Relaxed structures from a DFT study of these cases:
- bis(tert-butylimido)bis(dimethylamido)molybdenum adsorbed on a disordered RuO2 layer on Ru(0001), with 3.8 OH per nm² (a model of ruthenium's native oxide)
- the reaction O-H* + Mo(NtBu)2(NMe2)2 → O-Mo(NtBu)2(NMe2)* + HNMe2 (Mo(NtBu)2(NMe2)2 = bis(tert-butylimido)bis(dimethylamido)molybdenum) on a disordered RuO2 layer on Ru(0001), with 3.8 OH per nm² (a model of ruthenium's native oxide)
- the reaction Mo(NtBu)2(NMe2)2 → C12H29MoN4* + H* (by C-H scission; Mo(NtBu)2(NMe2)2 = bis(tert-butylimido)bis(dimethylamido)molybdenum) on a disordered RuO2 layer on Ru(0001), with 3.8 OH per nm² (a model of ruthenium's native oxide)
- the reaction O-H* + Mo(NtBu)2(NMe2)2 → O-Mo(NtBu)(NHtBu)(NMe2)2* (Mo(NtBu)2(NMe2)2 = bis(tert-butylimido)bis(dimethylamido)molybdenum) on a disordered RuO2 layer on Ru(0001), with 3.8 OH per nm² (a model of ruthenium's native oxide)
- the reaction Mo(NtBu)2(NMe2)2 → Mo(NtBu)2(NMe2)* + NMe2* (Mo(NtBu)2(NMe2)2 = bis(tert-butylimido)bis(dimethylamido)molybdenum) on a disordered RuO2 layer on Ru(0001), with 3.8 OH per nm² (a model of ruthenium's native oxide)

They can include metastable forms and reference structures, such as a clean host or a free molecule. Learned potentials proposed many of the starting structures, and made any amorphous part.

A slab (C12H36MoN4O35Ru91, net moment 6.1 μB), relaxed in r2SCAN+rVV10 with the first 25 atoms held:
179
Lattice="13.485 0 0 -6.7425 11.6784 0 0 0 32.5" pbc="T T F"
Ru 1.348 0.779 6
Ru 4.045 0.779 6
Ru 6.742 0.779 6
Ru 9.44 0.779 6
Ru 12.136 0.779 6
Ru 0 3.114 6
Ru 2.697 3.114 6
Ru 5.394 3.114 6
Ru 8.091 3.114 6
Ru 10.788 3.114 6
Ru -1.348 5.45 6
Ru 1.348 5.45 6
Ru 4.045 5.45 6
Ru 6.742 5.45 6
Ru 9.44 5.45 6
Ru -2.697 7.786 6
Ru 0 7.786 6
Ru 2.697 7.786 6
Ru 5.394 7.786 6
Ru 8.091 7.786 6
Ru -4.045 10.121 6
Ru -1.348 10.121 6
Ru 1.348 10.121 6
Ru 4.045 10.121 6
Ru 6.742 10.121 6
Ru 5.387 1.563 8.029
Ru 1.342 3.896 8.031
Ru 6.748 3.87 8.05
Ru 9.422 3.872 8.023
Ru -2.678 6.226 8.017
Ru -0.021 6.243 8.033
Ru 2.726 6.24 8.048
Ru 8.08 6.245 8.03
Ru -4.045 8.547 8.046
Ru -1.353 8.564 8.045
Ru 1.35 8.568 8.037
Ru 6.743 8.562 8.025
Ru -5.373 10.916 8.038
Ru -2.707 10.894 8.036
Ru 0.003 1.541 8.07
Ru 10.785 1.531 8.079
Ru 2.675 1.57 8.073
Ru 8.101 1.551 8.075
Ru -1.358 3.894 8.059
Ru 4.044 3.9 8.055
Ru 5.398 6.221 8.056
Ru 4.073 8.594 8.073
Ru -0.002 10.897 8.06
Ru 2.718 10.881 8.088
Ru 5.397 10.918 8.079
Ru 9.434 5.423 10.007
Ru 1.34 5.523 10.022
Ru 6.675 0.747 10.104
Ru 4.041 0.864 10.108
Ru 5.383 3.086 10.117
Ru 10.741 3.084 10.061
Ru -0.026 3.183 10.078
Ru 2.626 3.177 10.147
Ru 6.763 5.397 10.079
Ru 4.092 5.461 10.145
Ru -2.703 7.719 10.091
Ru -0.024 7.801 10.114
Ru 2.771 7.791 10.108
Ru 8.154 7.777 10.134
Ru 1.245 10.029 10.141
Ru -3.974 10.053 10.114
Ru -1.306 10.133 10.125
Ru 6.832 10.257 10.075
Ru 1.322 0.836 10.189
Ru 9.433 0.847 10.217
Ru 12.181 0.827 10.217
Ru 8.114 3.026 10.176
Ru -1.307 5.45 10.17
Ru 5.412 7.698 10.155
Ru 4.253 10.059 10.289
O 2.599 10.743 11.381
O -0.646 4.248 11.76
O 8.974 2.086 11.877
O 9.496 5.066 11.899
O -2.832 9.798 11.861
O 6.514 0.527 12.013
O 4.003 1.3 11.99
O 6.72 5.061 12.049
O 1.152 6.047 11.983
O 2.279 3.436 12.106
O 5.606 7.448 12.087
O 2.969 7.905 12.087
O 1.309 0.998 12.216
O 11.954 1.137 12.234
O 8.41 7.61 12.161
Ru 6.797 8.94 12.249
O 5.069 9.978 12.241
Ru 4.163 3.234 12.393
O 4.108 5.271 12.37
Ru 6.513 11.373 12.391
Ru -3.913 11.503 12.363
Ru 7.04 2.31 12.655
Ru -2.187 5.443 12.721
Ru -0.333 7.443 12.655
Ru -3.059 7.947 12.665
Ru 1.667 9.326 12.654
Ru -0.889 10.355 12.723
O -5.414 10.258 12.909
Ru 0.833 4.492 13.134
Ru 8.155 5.768 13.139
Ru 2.609 6.389 13.247
O 10.977 3.675 13.457
Ru 5.715 6.019 13.454
O 5.43 2.639 13.612
O -1.481 8.637 13.598
O 8.055 3.839 13.666
O 0.675 10.519 13.739
O -0.56 5.781 13.788
O -3.469 6.409 13.831
O 1.226 7.792 13.809
Ru 9.509 2.54 13.946
O 0.119 2.967 13.941
O -2.435 11.244 13.864
Ru 11.979 2.04 13.968
H 2.915 9.839 13.992
H 7.876 0.448 14.132
H 4.607 0.47 14.058
O 13.125 0.391 14.429
O 7.828 1.413 14.357
O 7.178 6.859 14.374
O 4.194 6.908 14.49
O 10.461 0.919 14.559
O 2.238 4.833 14.596
H 5.66 3.897 14.688
O 5.567 4.828 14.962
H 4.268 10.317 14.966
H 5.879 11.507 15.031
C 3.295 9.853 15.119
H 4.16 6.305 15.253
H 3.386 8.791 15.345
H 1.776 5.159 15.379
H -2.099 4.369 15.725
H 1.152 8.898 15.844
N 2.44 10.561 15.945
H 11.93 2.653 15.956
N 9.804 2.95 15.952
H 9.061 4.932 15.975
C 11.167 3.421 16.224
H 7.843 3.675 16.225
Mo 9.566 0.827 16.504
H 5.953 2.145 16.493
C 8.866 3.965 16.451
C 1.337 9.772 16.473
H 0.424 10.363 16.503
H 5.704 0.4 16.586
C 5.776 1.315 17.178
H 11.31 3.53 17.305
N 10.987 0.615 17.511
N 8.163 1.016 17.521
H 8.992 4.071 17.532
H 1.565 9.435 17.494
H 4.822 1.475 17.684
H 0.096 0.417 17.951
C 6.911 1.212 18.206
H 5.37 10.031 18.242
H 7.034 3.378 18.399
H -0.445 1.979 18.58
H -0.149 10.77 18.599
C 11.584 0.383 18.801
C -0.459 0.902 18.755
C 6.982 2.5 19.039
C 4.834 10.546 19.041
H 3.807 10.176 19.063
C 6.673 0.026 19.152
H 5.742 0.182 19.7
H 0.046 0.701 19.703
H 10.783 2.176 19.719
H 7.852 2.485 19.697
H 6.082 2.579 19.653
H 9.756 0.747 19.897
C 10.789 1.097 19.895
H 0.747 11.616 19.87
H 5.315 10.312 19.993
H 11.23 0.907 20.875

A slab (C10H29MoN3O35Ru91, net moment 5.7 μB), relaxed in r2SCAN+rVV10 with the first 25 atoms held:
169
Lattice="13.485 0 0 -6.7425 11.6784 0 0 0 32.5" pbc="T T F"
Ru 1.348 0.779 6
Ru 4.045 0.779 6
Ru 6.742 0.779 6
Ru 9.44 0.779 6
Ru 12.136 0.779 6
Ru 0 3.114 6
Ru 2.697 3.114 6
Ru 5.394 3.114 6
Ru 8.091 3.114 6
Ru 10.788 3.114 6
Ru -1.348 5.45 6
Ru 1.348 5.45 6
Ru 4.045 5.45 6
Ru 6.742 5.45 6
Ru 9.44 5.45 6
Ru -2.697 7.786 6
Ru 0 7.786 6
Ru 2.697 7.786 6
Ru 5.394 7.786 6
Ru 8.091 7.786 6
Ru -4.045 10.121 6
Ru -1.348 10.121 6
Ru 1.348 10.121 6
Ru 4.045 10.121 6
Ru 6.742 10.121 6
Ru 5.386 1.56 8.027
Ru 1.334 3.9 8.024
Ru 4.039 3.904 8.036
Ru 6.742 3.881 8.047
Ru 9.429 3.884 8.032
Ru -2.678 6.216 8.038
Ru -0.03 6.239 8.043
Ru 2.727 6.237 8.048
Ru -4.042 8.543 8.039
Ru -1.347 8.567 8.044
Ru 1.353 8.566 8.033
Ru 6.744 8.556 8.012
Ru -5.369 10.916 8.031
Ru -2.704 10.889 8.035
Ru 0.013 1.545 8.068
Ru 10.779 1.538 8.079
Ru 2.671 1.558 8.067
Ru 8.101 1.554 8.078
Ru -1.357 3.902 8.063
Ru 5.408 6.214 8.07
Ru 8.081 6.233 8.059
Ru 4.072 8.596 8.065
Ru -0.002 10.891 8.058
Ru 2.713 10.891 8.103
Ru 5.387 10.909 8.056
Ru 1.345 5.524 10.024
Ru 6.829 10.21 10.032
Ru 6.679 0.748 10.103
Ru 4.04 0.862 10.106
Ru 5.36 3.091 10.097
Ru 8.123 3.053 10.146
Ru 10.744 3.084 10.068
Ru -0.028 3.18 10.078
Ru 2.623 3.168 10.108
Ru 6.771 5.359 10.139
Ru 9.438 5.41 10.068
Ru 4.093 5.457 10.148
Ru -2.687 7.731 10.083
Ru 5.436 7.714 10.134
Ru -0.02 7.799 10.109
Ru 2.777 7.797 10.091
Ru 8.166 7.786 10.127
Ru 1.248 10.024 10.145
Ru -3.977 10.057 10.105
Ru -1.304 10.128 10.149
Ru 1.309 0.815 10.221
Ru 12.18 0.847 10.159
Ru 9.424 0.854 10.227
Ru -1.307 5.443 10.26
Ru 4.244 10.069 10.281
O 2.589 10.767 11.393
O -0.658 4.21 11.819
O -2.764 9.817 11.836
O 8.775 2.349 11.948
O 6.546 0.573 12.028
O 3.987 1.316 11.982
O 9.504 5.046 12.004
O 1.177 6.06 11.982
O 5.687 7.439 12.04
O 12.053 1.246 12.082
O 2.263 3.485 12.083
O 8.474 7.672 12.124
O 2.964 7.967 12.063
O 1.34 1.043 12.247
O 6.815 4.866 12.228
Ru 6.841 8.968 12.239
O 5.107 10.011 12.215
Ru 4.125 3.265 12.348
Ru -3.903 11.492 12.344
O 4.133 5.305 12.371
Ru 6.55 11.436 12.358
Ru 6.83 2.438 12.467
Ru -2.984 7.961 12.633
Ru -0.297 7.429 12.657
Ru 1.656 9.368 12.664
Ru -2.182 5.378 12.83
Ru -0.846 10.416 12.775
O -5.397 10.275 12.938
Ru 0.878 4.51 13.139
Ru 8.197 5.867 13.215
Ru 2.643 6.456 13.235
Ru 5.731 6.048 13.46
O 5.322 2.724 13.618
O -1.428 8.665 13.577
O 10.959 3.619 13.802
O -0.523 5.79 13.82
O -3.439 6.506 13.847
O 1.255 7.827 13.811
O 0.727 10.569 13.781
O -2.452 11.26 13.87
O 0.237 3.036 14.023
H 4.563 0.488 14.09
H 7.757 0.698 14.056
O 10.352 1.01 14.071
Ru 12.204 1.946 14.07
O 12.911 0.218 14.201
O 7.588 1.653 14.231
Ru 9.24 2.779 14.165
O 8.246 4.372 14.319
O 7.129 7.053 14.307
O 4.241 7.064 14.404
O 2.311 4.893 14.575
H 5.643 3.99 14.752
O 5.537 4.926 14.996
H 3.203 9.484 15.224
H 4.196 6.601 15.255
H 1.863 5.222 15.365
Mo 10.563 1.278 15.933
H -1.817 4.186 16.087
N -1.097 2.202 16.15
N 9.368 2.682 16.203
H 6.663 2.996 16.199
C 2.731 9.413 16.208
H 5.46 9.648 16.234
H 1.738 9.859 16.156
H 0.97 1.892 16.334
H -0.063 4.016 16.289
H -0.007 0.414 16.422
H 7.975 5.145 16.394
H 2.624 8.354 16.454
C -1.037 3.608 16.575
C 0.04 1.458 16.716
N 3.673 11.515 16.905
C 7.101 2.694 17.145
H 7.094 1.603 17.2
C 8.541 4.761 17.239
H 9.564 5.139 17.181
C 5.023 9.54 17.229
C 8.526 3.229 17.274
C 3.602 10.115 17.254
H 5 8.478 17.481
H -1.144 3.671 17.662
H 0.02 1.544 17.806
H 6.489 3.096 17.955
H 5.658 10.053 17.954
H 8.089 5.134 18.161
H 9.155 1.652 18.639
C 9.138 2.742 18.595
C 2.983 9.988 18.648
H 10.158 3.118 18.712
H 1.976 10.407 18.657
H 2.924 8.936 18.937
H 8.541 3.116 19.429
H 3.589 10.517 19.386

A slab (C10H29MoN3O35Ru91, net moment 5.7 μB), relaxed in r2SCAN+rVV10 with the first 25 atoms held:
169
Lattice="13.485 0 0 -6.7425 11.6784 0 0 0 32.5" pbc="T T F"
Ru 1.348 0.779 6
Ru 4.045 0.779 6
Ru 6.742 0.779 6
Ru 9.44 0.779 6
Ru 12.136 0.779 6
Ru 0 3.114 6
Ru 2.697 3.114 6
Ru 5.394 3.114 6
Ru 8.091 3.114 6
Ru 10.788 3.114 6
Ru -1.348 5.45 6
Ru 1.348 5.45 6
Ru 4.045 5.45 6
Ru 6.742 5.45 6
Ru 9.44 5.45 6
Ru -2.697 7.786 6
Ru 0 7.786 6
Ru 2.697 7.786 6
Ru 5.394 7.786 6
Ru 8.091 7.786 6
Ru -4.045 10.121 6
Ru -1.348 10.121 6
Ru 1.348 10.121 6
Ru 4.045 10.121 6
Ru 6.742 10.121 6
Ru 5.386 1.56 8.027
Ru 1.334 3.9 8.024
Ru 4.039 3.904 8.036
Ru 6.742 3.882 8.047
Ru 9.429 3.884 8.032
Ru -2.678 6.216 8.038
Ru -0.03 6.239 8.043
Ru 2.727 6.237 8.048
Ru -4.042 8.543 8.039
Ru -1.347 8.567 8.043
Ru 1.353 8.566 8.033
Ru 6.745 8.556 8.012
Ru -5.369 10.916 8.031
Ru -2.704 10.889 8.035
Ru 0.014 1.544 8.069
Ru 10.779 1.538 8.079
Ru 2.671 1.558 8.067
Ru 8.102 1.554 8.078
Ru -1.357 3.902 8.063
Ru 5.408 6.214 8.07
Ru 8.081 6.233 8.059
Ru 4.072 8.596 8.065
Ru -0.002 10.891 8.058
Ru 2.713 10.891 8.103
Ru 5.387 10.909 8.056
Ru 1.345 5.524 10.024
Ru 6.829 10.211 10.032
Ru 6.68 0.748 10.102
Ru 4.04 0.862 10.106
Ru 5.36 3.091 10.097
Ru 8.123 3.053 10.146
Ru 10.744 3.084 10.068
Ru -0.028 3.18 10.079
Ru 2.624 3.168 10.108
Ru 6.771 5.36 10.139
Ru 9.438 5.41 10.067
Ru 4.093 5.457 10.148
Ru -2.687 7.731 10.083
Ru 5.436 7.714 10.134
Ru -0.02 7.799 10.109
Ru 2.777 7.797 10.091
Ru 8.166 7.786 10.127
Ru 1.248 10.024 10.145
Ru -3.977 10.057 10.105
Ru -1.304 10.127 10.148
Ru 1.309 0.815 10.224
Ru 12.18 0.847 10.159
Ru 9.424 0.854 10.227
Ru -1.307 5.443 10.26
Ru 4.244 10.07 10.281
O 2.589 10.767 11.394
O -0.657 4.21 11.818
O -2.763 9.816 11.836
O 8.777 2.347 11.948
O 6.545 0.572 12.027
O 3.988 1.316 11.982
O 9.504 5.045 12.003
O 1.177 6.059 11.982
O 5.687 7.441 12.04
O 12.053 1.246 12.081
O 2.265 3.485 12.083
O 8.474 7.672 12.124
O 2.964 7.967 12.063
O 1.341 1.045 12.25
O 6.815 4.868 12.226
Ru 6.841 8.969 12.239
O 5.108 10.012 12.215
Ru 4.126 3.264 12.349
Ru -3.902 11.492 12.344
O 4.133 5.305 12.371
Ru 6.552 11.437 12.357
Ru 6.831 2.435 12.468
Ru -2.984 7.961 12.633
Ru -0.297 7.429 12.657
Ru 1.655 9.368 12.664
Ru -2.182 5.377 12.83
Ru -0.847 10.415 12.775
O -5.396 10.276 12.939
Ru 0.878 4.511 13.139
Ru 8.197 5.867 13.214
Ru 2.643 6.455 13.235
Ru 5.731 6.048 13.46
O 5.324 2.725 13.618
O -1.428 8.664 13.577
O 10.957 3.618 13.8
O -0.523 5.789 13.82
O -3.439 6.505 13.847
O 1.255 7.826 13.81
O 0.727 10.568 13.781
O -2.452 11.259 13.871
O 0.237 3.035 14.021
H 4.564 0.486 14.092
H 7.757 0.693 14.056
O 10.352 1.008 14.072
Ru 12.204 1.946 14.068
O 12.909 0.218 14.2
O 7.589 1.648 14.23
Ru 9.239 2.776 14.162
O 8.244 4.368 14.313
O 7.129 7.052 14.308
O 4.24 7.063 14.405
O 2.31 4.894 14.576
H 5.655 3.99 14.756
O 5.539 4.926 14.997
H 3.161 9.494 15.221
H 4.195 6.6 15.257
H 1.861 5.224 15.366
Mo 10.565 1.276 15.932
N -1.097 2.205 16.149
H -1.826 4.187 16.088
H 5.449 9.657 16.149
N 9.365 2.677 16.202
H 6.656 2.951 16.203
C 2.723 9.413 16.22
H 1.728 9.859 16.205
H 0.971 1.906 16.331
H -0.07 4.024 16.282
H 0.002 0.422 16.415
H 7.928 5.124 16.392
H 2.626 8.352 16.459
C -1.041 3.612 16.572
C 0.044 1.466 16.712
N 3.683 11.511 16.903
H 7.107 1.574 17.216
C 7.1 2.664 17.151
C 8.512 4.751 17.229
H 9.529 5.143 17.154
C 5.049 9.537 17.158
C 3.629 10.107 17.241
C 8.519 3.219 17.272
H 5.039 8.471 17.398
H -1.143 3.675 17.659
H 0.023 1.549 17.803
H 5.71 10.042 17.865
H 6.486 3.066 17.959
H 8.069 5.122 18.156
H 9.179 1.658 18.641
C 9.142 2.748 18.593
H 10.155 3.142 18.706
C 3.062 9.964 18.656
H 2.054 10.379 18.706
H 3.018 8.91 18.936
H 8.541 3.113 19.427
H 3.693 10.489 19.375

A slab (C12H36MoN4O35Ru91, net moment 6.6 μB), relaxed in r2SCAN+rVV10 with the first 25 atoms held:
179
Lattice="13.485 0 0 -6.7425 11.6784 0 0 0 32.5" pbc="T T F"
Ru 1.348 0.779 6
Ru 4.045 0.779 6
Ru 6.742 0.779 6
Ru 9.44 0.779 6
Ru 12.136 0.779 6
Ru 0 3.114 6
Ru 2.697 3.114 6
Ru 5.394 3.114 6
Ru 8.091 3.114 6
Ru 10.788 3.114 6
Ru -1.348 5.45 6
Ru 1.348 5.45 6
Ru 4.045 5.45 6
Ru 6.742 5.45 6
Ru 9.44 5.45 6
Ru -2.697 7.786 6
Ru 0 7.786 6
Ru 2.697 7.786 6
Ru 5.394 7.786 6
Ru 8.091 7.786 6
Ru -4.045 10.121 6
Ru -1.348 10.121 6
Ru 1.348 10.121 6
Ru 4.045 10.121 6
Ru 6.742 10.121 6
Ru 5.385 1.566 8.028
Ru 1.338 3.898 8.028
Ru 6.75 3.871 8.047
Ru 9.422 3.875 8.033
Ru -2.675 6.219 8.03
Ru -0.03 6.241 8.042
Ru 2.722 6.24 8.044
Ru 8.087 6.244 8.038
Ru -4.043 8.544 8.047
Ru -1.355 8.557 8.044
Ru 1.346 8.569 8.036
Ru 6.745 8.557 8.018
Ru -5.366 10.916 8.03
Ru -2.707 10.896 8.031
Ru 0.007 1.541 8.075
Ru 10.782 1.533 8.088
Ru 2.672 1.565 8.068
Ru 8.103 1.555 8.084
Ru -1.357 3.9 8.064
Ru 4.044 3.902 8.052
Ru 5.396 6.221 8.052
Ru 4.071 8.597 8.067
Ru 0 10.903 8.051
Ru 2.723 10.892 8.086
Ru 5.398 10.914 8.063
Ru 9.433 5.411 10.036
Ru 1.338 5.524 10.024
Ru 6.667 0.747 10.101
Ru 4.038 0.866 10.103
Ru 5.379 3.088 10.114
Ru 10.741 3.089 10.072
Ru -0.026 3.181 10.08
Ru 2.623 3.176 10.126
Ru 6.757 5.397 10.076
Ru 4.082 5.464 10.139
Ru -2.704 7.711 10.098
Ru 5.411 7.707 10.135
Ru -0.03 7.814 10.122
Ru 2.767 7.799 10.094
Ru 8.156 7.781 10.135
Ru -3.951 10.04 10.118
Ru 1.25 10.042 10.123
Ru -1.3 10.132 10.101
Ru 6.841 10.24 10.052
Ru 1.326 0.831 10.198
Ru 12.181 0.842 10.212
Ru 9.425 0.857 10.24
Ru 8.115 3.029 10.191
Ru -1.31 5.444 10.242
Ru 4.253 10.064 10.277
O 2.603 10.756 11.362
O -0.649 4.191 11.804
O 8.913 2.115 11.932
O 9.471 4.978 11.938
O -2.892 9.743 11.891
O 6.473 0.505 12
O 3.999 1.303 11.985
O 6.679 5.055 12.042
O 1.126 6.07 11.975
O 2.295 3.455 12.095
O 5.591 7.469 12.059
O 2.941 7.929 12.066
O 1.34 1.014 12.221
O 12.028 1.189 12.179
O 8.409 7.588 12.154
Ru 6.809 8.941 12.238
O 5.09 9.997 12.226
O 4.085 5.289 12.346
Ru 6.525 11.385 12.339
Ru 4.171 3.237 12.389
Ru -3.898 11.49 12.359
Ru 6.977 2.31 12.649
Ru 1.652 9.343 12.637
Ru -0.388 7.424 12.655
Ru -3.076 7.878 12.677
Ru -0.933 10.305 12.699
Ru -2.211 5.316 12.802
O -5.411 10.263 12.905
Ru 0.874 4.513 13.127
Ru 8.119 5.737 13.133
Ru 2.594 6.421 13.233
Ru 5.674 6.056 13.429
O -1.519 8.604 13.618
H 2.807 9.845 13.6
O 5.37 2.62 13.655
O 10.935 3.59 13.737
O 7.922 3.841 13.731
O -0.555 5.751 13.81
O -3.501 6.348 13.848
O 1.206 7.835 13.816
O 0.618 10.519 13.75
O -2.454 11.244 13.875
H 7.774 0.38 14.018
H 4.619 0.469 14.022
O 0.252 2.984 13.97
Ru 12.161 2.031 14.058
Ru 9.326 2.521 14.16
O 7.693 1.345 14.275
O 7.148 6.885 14.336
O 13.181 0.256 14.391
O 10.577 0.877 14.49
O 4.169 6.998 14.456
H 0.621 0.453 14.594
O 2.253 4.891 14.607
H 5.563 3.947 14.679
O 5.459 4.88 14.939
H 4.135 6.406 15.227
H 4.318 10.205 15.223
H 1.757 5.248 15.357
H 7.801 5.045 15.682
H 3.165 8.972 15.768
H 6.629 2.739 15.939
H -2.205 4.358 15.888
C 3.643 9.916 16.033
N -1.341 2.44 16.105
H -0.455 4.345 16.127
H 1.085 9.664 16.057
N 9.205 2.667 16.216
C 1.423 10.687 16.216
N 2.659 10.976 16.239
H 0.685 11.473 16.343
Mo 10.38 1.288 16.419
H 0.745 2.291 16.355
C -1.397 3.874 16.427
H 9.355 5.313 16.499
C 8.338 4.935 16.615
H -0.148 0.784 16.673
C -0.171 1.867 16.783
H 4.23 9.797 16.946
C 6.916 2.884 16.976
C 8.324 3.482 17.08
H 6.201 3.561 17.445
H 7.824 5.549 17.358
H 6.881 1.917 17.487
H -1.536 4.004 17.506
H -0.219 2.114 17.848
N 10.673 0.92 18.117
C 8.79 3.411 18.532
H 5.465 10.404 18.545
H 9.804 3.798 18.645
H 8.765 2.389 18.903
H 13.128 0.127 19.1
H 8.116 4.022 19.136
H 2.944 10.282 19.052
C 5.527 11.17 19.318
C 10.98 0.32 19.388
C 3.057 11.094 19.771
H 2.129 11.667 19.793
H 11.945 2.115 20.134
H 5.703 10.676 20.276
C 11.151 1.429 20.435
H 10.231 2 20.556
H 3.226 10.662 20.759
H 11.419 0.991 21.398

A slab (C12H36MoN4O35Ru91, net moment 3.1 μB), relaxed in r2SCAN+rVV10 with the first 25 atoms held:
179
Lattice="13.485 0 0 -6.7425 11.6784 0 0 0 32.5" pbc="T T F"
Ru 1.348 0.779 6
Ru 4.045 0.779 6
Ru 6.742 0.779 6
Ru 9.44 0.779 6
Ru 12.136 0.779 6
Ru 0 3.114 6
Ru 2.697 3.114 6
Ru 5.394 3.114 6
Ru 8.091 3.114 6
Ru 10.788 3.114 6
Ru -1.348 5.45 6
Ru 1.348 5.45 6
Ru 4.045 5.45 6
Ru 6.742 5.45 6
Ru 9.44 5.45 6
Ru -2.697 7.786 6
Ru 0 7.786 6
Ru 2.697 7.786 6
Ru 5.394 7.786 6
Ru 8.091 7.786 6
Ru -4.045 10.121 6
Ru -1.348 10.121 6
Ru 1.348 10.121 6
Ru 4.045 10.121 6
Ru 6.742 10.121 6
Ru 5.388 1.563 8.029
Ru 1.338 3.897 8.023
Ru 4.045 3.902 8.049
Ru 6.751 3.869 8.048
Ru 9.422 3.872 8.03
Ru -2.677 6.22 8.025
Ru -0.029 6.24 8.033
Ru 2.725 6.244 8.045
Ru 8.084 6.244 8.035
Ru -4.044 8.545 8.046
Ru -1.357 8.56 8.036
Ru 6.743 8.557 8.021
Ru -5.37 10.918 8.028
Ru -2.707 10.896 8.026
Ru 0.005 1.539 8.074
Ru 10.782 1.529 8.091
Ru 2.671 1.565 8.065
Ru 8.105 1.554 8.087
Ru -1.359 3.901 8.06
Ru 5.396 6.223 8.055
Ru 1.355 8.576 8.052
Ru 4.07 8.594 8.074
Ru 0.013 10.894 8.069
Ru 2.713 10.886 8.085
Ru 5.395 10.919 8.06
Ru 9.427 5.411 10.027
Ru 1.342 5.525 10.012
Ru 6.834 10.247 10.047
Ru 6.667 0.746 10.104
Ru 4.037 0.86 10.092
Ru 5.372 3.088 10.111
Ru 10.74 3.086 10.069
Ru -0.026 3.179 10.073
Ru 2.623 3.174 10.116
Ru 6.758 5.399 10.074
Ru 4.083 5.461 10.14
Ru -2.707 7.712 10.094
Ru -0.029 7.807 10.103
Ru 2.769 7.796 10.117
Ru 8.152 7.779 10.129
Ru -3.958 10.048 10.11
Ru -1.307 10.133 10.098
Ru 1.323 0.833 10.199
Ru 12.182 0.854 10.222
Ru 8.123 3.027 10.194
Ru -1.306 5.452 10.231
Ru 5.409 7.704 10.154
Ru 1.247 10.016 10.201
Ru 9.426 0.842 10.251
Ru 4.24 10.075 10.266
O 2.621 10.765 11.411
O -0.676 4.194 11.773
O 8.889 2.085 11.94
O 9.461 4.985 11.925
O -2.899 9.773 11.874
O 6.468 0.511 11.999
O 3.995 1.288 11.974
O 6.682 5.078 12.035
O 1.145 6.035 11.958
O 2.289 3.438 12.083
O 5.582 7.472 12.093
O 2.957 7.913 12.089
O 5.074 10.024 12.149
O 1.33 1.024 12.232
O 12.01 1.199 12.2
O 8.388 7.608 12.159
Ru 6.798 8.953 12.225
Ru 6.514 11.409 12.339
Ru 4.163 3.224 12.379
O 4.091 5.271 12.357
Ru -3.912 11.494 12.368
Ru 6.956 2.299 12.632
Ru -0.361 7.401 12.614
Ru -3.085 7.903 12.64
Ru -0.926 10.303 12.672
Ru -2.218 5.332 12.764
Ru 1.764 9.358 12.879
O -5.433 10.272 12.909
Ru 0.851 4.472 13.102
Ru 8.115 5.761 13.13
Ru 2.596 6.38 13.233
Ru 5.68 6.021 13.451
O 5.353 2.603 13.642
O -1.506 8.597 13.557
O 10.952 3.622 13.716
O 7.931 3.867 13.691
O -0.572 5.735 13.778
O -3.492 6.382 13.81
O 1.151 7.751 13.805
O 0.575 10.532 13.77
O 0.187 2.998 13.943
O -2.443 11.226 13.852
H 4.63 0.444 14.037
H 4.826 8.942 14.047
H 7.74 0.451 14.141
Ru 12.064 2.035 14.125
Ru 9.314 2.566 14.107
O 7.65 1.42 14.338
O 13.098 0.279 14.4
O 7.152 6.844 14.382
O 10.375 0.836 14.464
O 4.141 6.821 14.532
N 2.898 9.534 14.549
O 2.264 4.797 14.555
H 4.673 10.602 14.606
H 0.515 0.482 14.683
H 5.611 3.876 14.664
C 4.316 9.584 14.756
O 5.54 4.807 14.95
H 4.12 6.13 15.22
H 1.802 5.107 15.345
H 1.101 9.478 15.646
H 1.364 2.299 15.692
H 10.698 4.751 15.788
H 4.562 9.26 15.771
C 2.176 9.469 15.793
H -0.098 4.582 15.858
H 9.027 5.344 15.922
N 9.23 3.257 16.074
Mo 10.436 1.617 16.228
N 12.119 2.352 16.193
H 7.225 3.887 16.189
C 9.75 4.615 16.297
H 2.468 8.555 16.328
H 2.477 10.324 16.411
H 7.476 2.163 16.535
C 1.037 2.047 16.7
C 7.885 3.16 16.674
H 0.902 0.966 16.79
C -0.109 4.293 16.909
C -0.263 2.773 17.06
H 1.821 2.347 17.398
H 0.814 4.618 17.398
H -0.942 4.812 17.383
H 9.878 4.771 17.374
N 9.975 0.755 17.693
H 7.964 3.39 17.74
H 1.073 10.821 17.954
H 3.424 9.823 18.385
C -0.631 2.447 18.508
H 7.432 0.736 18.614
H -0.74 1.37 18.644
H -1.572 2.926 18.783
C 1.262 11.501 18.783
C 9.498 0.147 18.912
H 0.153 2.811 19.175
C 3.564 10.552 19.183
H 4.627 10.786 19.252
H 0.901 11.034 19.703
H 9.179 2.076 19.854
C 9.702 1.14 20.063
H 3.244 10.101 20.126
H 10.761 1.357 20.202
H 9.307 0.723 20.992
